First-principles data

orthorhombic ZnBeSe2 (zinc beryllium selenide) (Pmc21, no. 26) | r²SCANh | theoretical lowest direct bandgap 3.59 eV | D_calc 4.87 g/cc | energy relative to competing phases 24 meV atom⁻¹
tetragonal ThScSi (thorium scandium silicide) (P4/nmm, no. 129) | r2SCAN | max. atomic moment 0.08 μ_B | magnetization 0.02 T | abs(P(E_F)) 11 % | ferromagnetic stabilization energy relative to the lowest competing magnetic order 2 meV per magnetic atom
tetragonal intermetallic UMoIr6 (P4/mmm, no. 123) | r2SCAN | volume per atom 15.5 A^3/atom
monoclinic LiCrMo2O8 (lithium chromium molybdenum oxide) (C2/m, no. 12) | r²SCAN+U | magnetic moment per atom 0.00 μ_B/atom